First-principles data

Br₆GePb₂ (P-31m, no. 162), freestanding sheet, 4L
functional: rVV10
cleavage energy: 0.2 J/m²

MgScGa (Pnma)
functional: r2SCAN meta-GGA
volume: 20 Å³ per atom